First-principles data

Task: estimate the PBEsol on r²SCAN+rVV10 geometries result for a vacuum-separated Hf0.5Zr0.5O2 (110) slab containing 6 cation planes and constructed from the tetragonal structure (space group P42/nmc) (indexed on a 3.6 × 3.6 × 5.2 Å cell, Hf and Zr in alternate planes, 2×1 cell, bare, held to its symmetry) (remark: not checked against measurements; keeps its phase only while its symmetry is held).
Answer: specific surface energy (mean of both faces) 1.86 J/m2, energy difference E − E_m (m: bulk monoclinic P21/c phase) 614.8 meV per cation and size of the vacuum-level shift from one face to the other 0.00 eV

Task: estimate the r²SCAN+rVV10 result for a vacuum-separated HfO2 (110) slab containing 2 cation planes and constructed from the tetragonal structure (space group P42/nmc) (Miller indices referred to a 3.6 × 3.6 × 5.2 Å cell, 2 H2O adsorbed per 26 Å² surface cell on each side) (remark: this method missed its lab check).
Answer: specific surface energy (mean of both faces, relative to the crystal and free H2O at 0 K) -0.24 J/m2

Q: What does PBEsol on r²SCAN+rVV10 geometries give for a vacuum-separated ZrO2 (101) slab containing 5 cation planes and constructed from the tetragonal structure (space group P42/nmc) (indexed using lattice parameters 3.6, 3.6 and 5.2 Å, applied biaxial strain of -3%, nothing adsorbed) (remark: not checked against measurements)?
A: The specific surface energy (mean of both faces, relative to the equally strained crystal) is 1.05 J/m2, the energy with respect to strain-free monoclinic bulk (P21/c) is 370.7 meV per cation, the ΔE_bulk of the parent crystal at the same strain vs. the strain-free m-phase (P21/c) is 90.8 meV per cation and the size of the vacuum-level shift from one face to the other is 0.01 eV.